First-principles data

crystal & space group & system & method & remark & result \\
\hline
Si$_2$BAs & I$\bar{4}$2d & negative charge carriers (e⁻) & HSE06 with spin–orbit coupling & - & S (300 K, doping 1e+18 cm⁻³) -448 uV/K; S (300 K, doping 1e+19 cm⁻³) -257 uV/K; S (300 K, doping 1e+20 cm⁻³) -102 uV/K; S (300 K, doping 1e+21 cm⁻³) -21 uV/K \\
B32 LiAl & - & - & r2SCAN with spin–orbit coupling & The undoped crystal's own electrons and holes change the coefficient by 10 μV/K or more up to 10²⁰ per cm³ at 300 K, up to 10²¹ at 600 K and up to 10²¹ at 900 K, and the second set's often at heavier doping and lower temperature too. Those values, of which some even have their sign reversed, hang on the overlap, and on giving electrons and holes the same relaxation time. r2SCAN can close a real gap. HSE06 gives these bands no gap & σ/τ (undoped, 300 K) 140 ×10¹⁸ per Ω m s; σ/τ (undoped, 600 K) 140 ×10¹⁸ per Ω m s; σ/τ (undoped, 900 K) 160 ×10¹⁸ per Ω m s \\
SrBe$_3$O$_4$ & P$\bar{6}$2c & holes in the valence band & HSE06 with spin–orbit coupling & - & S (300 K, doping 1e+18 cm⁻³) 637 uV/K; S (300 K, doping 1e+19 cm⁻³) 440 uV/K; S (300 K, doping 1e+20 cm⁻³) 252 uV/K; S (300 K, doping 1e+21 cm⁻³) 112 uV/K \\
ZnC$_2$O$_4$N$_4$H$_6$ & Pc & holes in the valence band & HSE06 with spin–orbit coupling & - & S (300 K, doping 1e+18 cm⁻³) 648 uV/K; S (300 K, doping 1e+19 cm⁻³) 451 uV/K; S (300 K, doping 1e+20 cm⁻³) 266 uV/K; S (300 K, doping 1e+21 cm⁻³) 130 uV/K \\
Mg$_3$Hf$_2$ZrN$_6$ & C2/m & - & r2SCAN with spin–orbit coupling & - & thermoelectric power of the undoped crystal at 900 K with density-of-states scattering -737 uV/K \\
CrPTeS$_3$ & C2/m & - & r2SCAN+rVV10 & - & root-mean-square displacement of chromium atoms along a at 298 K 0.089 angstrom; r.m.s. amplitude of vibration of chromium parallel to the b axis at 298 K 0.095 angstrom; Cr c-axis RMS displacement at 298 K 0.123 angstrom; root-mean-square displacement of phosphorus atoms along a at 298 K 0.088 angstrom; r.m.s. amplitude of vibration of phosphorus parallel to the b axis at 298 K 0.102 angstrom; P c-axis RMS displacement at 298 K 0.121 angstrom \\
Sr2C3 & Fdd2 & - & r2SCAN & - & spontaneous polarization 4.1 μC/cm2; upper limit of the energy barrier to polarisation reversal 6.2 meV/atom; polar well depth ΔE per atom (upper bound) 6.2 meV/atom; intrinsic coercive field E$_c$ (upper bound) 18.1 MV/cm; total-energy difference E(nonpolar reference) − E(polar) 6.2 meV/atom \\
GeSe & R-3m & at 300 K & r2SCAN+rVV10 & - & lattice contribution to the thermal conductivity along a within one grain of size 100 nm 5.5 W m-1 K-1; lattice thermal conductivity along the b axis within a single 100 nm grain 5.5 W m-1 K-1; lattice thermal conductivity along the c axis within a single 100 nm grain 0.52 W m-1 K-1 \\